According to HSE, intermetallic Pt2Al3 (I4/mmm, no. 139) (on the lattice of Ru2Al3) has a density of states within about 0.2 eV of the Fermi level of 0.195 states/eV per atom. At the r²SCAN level, CaGaAsO (P63mc) (remark: without LO-TO splitting) shows a highest zone-center phonon of 641 cm⁻¹. According to evGW0@r2SCAN, barium cyanamide (BaCN2) (R-3m, no. 166) (+1% biaxial strain in the (0001) plane, other dimensions held) has a theoretical smallest direct gap of 5.740 eV. At the r²SCAN level, Al2 Ga1 In1 P1 Sb3 (Amm2, no. 38) shows a mean distance from Al to its 4 nearest neighbours of 2.610 Å. At the PET-OMat-S (machine-learned potential) level, MgLaCu2 (P63/mmc) shows a formation energy of -0.19 eV per atom. According to r²SCAN, Ga5P3As2 (Cm) (at 2 GPa) (remark: without LO-TO splitting) has a highest zone-center phonon of 385 cm⁻¹. At the SCAN level, Hg2SnSiAs4 (I-4) (remark: doubtful: it includes the strain energy of another functional's geometry) shows a formation energy of -0.02 eV per atom. According to GGA-PBEsol, indium aluminum gallium arsenide (In2AlGa3As6) (P1, no. 1) (on the lattice of In2AlGa3P6) has a lowest optical phonon at the zone centre (negative if imaginary) of 34.61 cm⁻¹. According to GGA-PBEsol, AlBN2 (P-4m2) (-0.75% biaxial strain in the (110) plane) has an energy relative to the unstrained cell of 1.368 meV/atom and a mean in-plane stress, positive in tension of -3.503 GPa. At the LDA level, Br1 Cl2 In1 (C2/m, no. 12) (+1.5% shear strain between [010] and [001]) shows a theoretical smallest direct gap of 3.002 eV. At the GGA-PBEsol level, As3 Sb3 Sn2 (Fmm2, no. 42) (remark: doubtful: the cell and its end members may not have kept one structure) shows an energy of mixing from SnSb3 and SnAs3 in the Pmm2 structure of -9.039 meV/atom. At the r²SCAN level, ScAsS2 (P1) shows a static dielectric constant of 12.3. According to GGA-PBEsol, intermetallic LaEr2Al (P4/mmm, no. 123) (on the lattice of LaEr2In) has a magnetic moment of 1.24 μB per atom. At the r²SCAN level, C4 Si3 Ti1 (R3m, no. 160) shows a hole mass (harmonic mean over directions) of 0.700 m_e. At the GGA-PBEsol level, Au2 Cl2 Cs1 I1 (P21/m, no. 11) shows a volume of 30.3 Å³ per atom. At the r²SCAN level, molybdenum cobalt boride (MoCo2B4) (Immm, no. 71) shows a formation energy of -0.35 eV per atom. According to HSE, indium gallium nitride (In2GaN3) (P3m1, no. 156) has a theoretical smallest direct gap of 0.962 eV. As measured, TiNi (austenite, Pm-3m) has a band gap of 0 eV (metallic, no gap). According to HISS, B19 TiNi (Pmma) has a theoretical band gap of 0.00 eV. According to r²SCAN, Ba4Mg2CuAuSn4 (Imm2) has a density of states within about 0.4 eV of the Fermi level of 0.694 states/eV per atom. At the optB88-vdW level, Al3 B1 N2 P2 (P-4m2, no. 115) (+0.8% biaxial strain in the (001) plane) shows an energy relative to the unstrained cell of 1.143 meV/atom and a mean in-plane stress, positive in tension of 1.787 GPa. According to optB88-vdW+SOC, intermetallic VFeCoGa (F-43m, no. 216) has a density of states within about 0.2 eV of the Fermi level of 0.807 states/eV per atom, a largest spin moment on one atom of 0.549 μB and a largest orbital moment on one atom, in size of 0.005 μB. According to rSCAN, intermetallic PdCuGa2 (Fm-3m, no. 225) has a formation energy of -0.30 eV per atom. At the GGA-PBEsol level, Cu2HgSnSTe3 (Cm) (at 4.5 GPa) shows a volume of 25.3 Å³ per atom. At the r²SCAN level, Cu2 Ge1 S2 Se1 (Imm2, no. 44) (+0.5% biaxial strain in the (001) plane) (remark: without LO-TO splitting) shows a highest zone-center phonon of 382 cm⁻¹. At the r2SCAN+D3(BJ)-ATM level, intermetallic ZrTi2CuCd2 (I4/mmm, no. 139) shows a formation energy of -0.07 eV per atom. At the r2SCAN+rVV10 level, yttrium cobalt boride (YCo2B2) (Fddd, no. 70) shows a density of states within about 0.2 eV of the Fermi level of 0.419 states/eV per atom. At the HSE level, BaMgB2O5 (C2) (+0.5% biaxial strain in the (100) plane) shows a lattice constant a of 6.351 Å, a lattice constant b of 9.269 Å, a lattice constant c of 4.130 Å, a density of 3.630 g/cm³, a mean distance to the nearest neighbour of 1.579 Å and a shortest distance from Ba to its first shell of neighbours of 2.714 Å. According to MS2, gallium scandium aluminum nitride (GaSc2AlN4) (Cm, no. 8) (remark: doubtful: it includes the strain energy of another functional's geometry) has a formation energy of -1.30 eV per atom. According to GGA-PBEsol, NiAs-type TiAs (P63/mmc) (+4.5% shear strain between [11-20] and [1-100]) has a density of states within about 0.2 eV of the Fermi level of 0.790 states/eV per atom, a mean Fermi velocity of 3.013 10⁵ m/s, a Drude plasma energy (mean over directions) of 3.397 eV, a resistivity times mean free path, ρλ (mean over directions) of 13.50 10⁻¹⁶ Ω m², an energy relative to the unstrained cell of 5.785 meV/atom and a shear stress of 2.430 GPa. According to HISS, ZnHg4Se2Te3 (I-4m2) has an electron effective mass of 0.04 electron masses. According to r²SCAN, intermetallic LuPdCuSn (F-43m, no. 216) has a density of states within about 0.2 eV of the Fermi level of 0.305 states/eV per atom and a mean Fermi velocity of 6.816 10⁵ m/s. According to optB88-vdW, Bi2 Ga2 In1 P1 (I-4m2, no. 119) has a density of states within about 0.2 eV of the Fermi level of 0.156 states/eV per atom.